Simulation summary

| Compound | Symmetry | Theory | Energy separation between the two highest valence bands [eV] |
|---|---|---|---|
| C13H12AlCl3N2 | P-1 | r2SCAN+rVV10 | 0.03 |